First-principles data

| Formula | System | Functional | Remark | ⁷⁵As A-tensor principal value closest to zero [MHz] | Principal HFCC A(⁷⁵As), intermediate in magnitude [MHz] | ⁷⁵As principal hyperfine coupling constant of largest magnitude [MHz] |
|---|---|---|---|---|---|---|
| zinc-blende GaAs | Pt_Ga, charge 0, spin 3/2, about Td symmetry, nucleus: As with 4 Ga at 2.45 to 2.46 Å, 6.18 Å from the atom with the most spin, mean of 12 alike | DFT-HSE06 | the ground state is unsure; the isotropic part lacks core polarization; in a test radical the isotropic part was over 25% off the all-electron value | 10.5 | 10.8 | 21.8 |